Task: estimate the r2SCAN result for AgHf$_{10}$Sb$_5$ in No. 97.
Answer: density of electronic states at ε$_F$ 0.50 per eV per atom